Simulation summary

Within r²SCAN molecular dynamics, the recoil ejection of H from the surface of initially bare amorphous HfO2, then modified (added HF: 10.0 per nm²) (kick along the outward normal to the H atom, which has 1 H-F bond to the surface and lies 2.12 Å below the highest atom, 1.19 nm² cell at 0 K) (remark: not checked against measurements; a learned potential made the glass) is found to have an outward E_kin of H after escape (estimate for 7.709 eV recoil) of 0.11 eV and an outward E_kin of H after escape (estimate for 8.714 eV recoil) of 1.53 eV.